DFT results

C_O+H near the a-SiO2/a-InGaZnO4 interface (model 2), 1.9 angstroms inside the InGaZnO4 (amorphous) from interface 1
functional: TASK
remark: one site in one model; a metastable level in HSE06; the glass itself may hold the carrier; the passivant doesn't stay bonded at the defect; includes a wider rearrangement of the stack; an unsure charge correction; its depth differs with its charge; the same calculation in HSE06 missed its lab check
+7/+5 trap level above the valence band edge of amorphous InGaZnO4: 2.29 eV